* second intermediate in the aqueous cleavage of the Si-O bond of SiF3-OB(OH)2 (a cluster model of borosilicate glass) by HF, 3 further explicit waters, etchant at 1 mol/L, associative path; at this point: adduct: ωB97M-V/SMD//B3LYP-D4 WBI of the Si–O bond to the leaving group 0.57, q$_{IAO}$(central Si) 1.99 e, partial charge on the leaving oxygen from intrinsic atomic orbital analysis -0.86 e
* the third transition state in the aqueous cleavage of the Si-O bond of Si(OSiH3)2(OH)-OSiH3 (a cluster model of SiO2) by HF2⁻, 3 further explicit waters, etchant at 1 mol/L, associative path; at this point: Si-O breaks: ωB97M-V/SMD//B3LYP-D4 WBI of the Si–O bond to the leaving group 0.23, q$_{IAO}$(central Si) 1.94 e, partial charge on the leaving oxygen from intrinsic atomic orbital analysis -0.88 e
* second transition state in the aqueous cleavage of the Si-O bond of SiF2-O in the ring SiF2O(SiH2O)2 (a cluster model of strained SiO2) by water (helped by H3PO4), 3 further explicit waters, etchant at 1 mol/L, associative path; at this point: H transfer: ωB97M-V/SMD//B3LYP-D4 WBI of the Si–O bond to the leaving group 0.52, q$_{IAO}$(central Si) 1.97 e, partial charge on the leaving oxygen from intrinsic atomic orbital analysis -1.01 e
* first transition state in the aqueous cleavage of the Si-O bond of Si(OH)2(O⁻)-OSiH3 (a cluster model of SiO2 in an alkali) by water (helped by H3PO4), 3 further explicit waters, etchant at 1 mol/L, associative path; at this point: Si-O forms: ωB97M-V/SMD//B3LYP-D4 WBI of the Si–O bond to the leaving group 0.64, q$_{IAO}$(central Si) 1.89 e, partial charge on the leaving oxygen from intrinsic atomic orbital analysis -1.03 e, Si-O Wiberg bond order (forming bond) 0.25